- AlBeKH$_{6}$ (space group P312): r²SCAN effective hole mass parallel to the ab plane 2.7 m0, effective mass of holes in the c direction 3.0 m0
- AgLiK$_{2}$Te$_{2}$ (space group Ibam): r²SCAN+rVV10 effective mass of holes in the c direction 0.59 m0, a-axis hole mass m$_{h}$,a 0.69 m0, effective mass of holes in the b direction 24 m0
- ZrCrF$_{6}$ (space group I4/mmm): GW (G₀W₀@r²SCAN) theoretical smallest direct gap 5.00 eV, theoretical band gap in the presence of spin-orbit coupling 4.92 eV, QP weight at the VBM 0.72, quasiparticle weight at the conduction band minimum 0.79
- Cs$_{6}$H$_{2}$ClF$_{3}$ (space group C2/m): r²SCAN+rVV10 shifted to the HSE06 gap refractive index n (λ → ∞) 1.60, optical permittivity ε$_{opt}$ 2.57, refractive index at 589 nm 1.63, Δn (long-wavelength limit) 0.009, double refraction for 589 nm light 0.010, Abbe number 34
- InCSO$_{3}$F$_{3}$ (space group P$\bar{1}$): r²SCAN+rVV10 theoretical smallest direct gap 4.36 eV
- LiTbCu2P2 (space group P-3m1): HSE (remark: 4f levels left out) theoretical VBM–CBM gap 0.0 eV
- Al$_{4}$PtCo$_{3}$ (space group P4/mmm): r²SCAN site-resolved magnetic moment (Pt) -0.03 μ_B
- La$_{2}$GeI$_{2}$ (space group P$\bar{3}$m1): r²SCAN+rVV10 unsigned quadrupole coupling constant (QCC) of Ge 1.45 MHz, highest-frequency Ge NQR line 0.241 MHz, electric field gradient V$_{zz}$ at I 0.151 ×10²¹ V/m², η of the EFG at I 0.00, unsigned quadrupole coupling constant (QCC) of I 2.52 MHz, highest-frequency I NQR line 0.755 MHz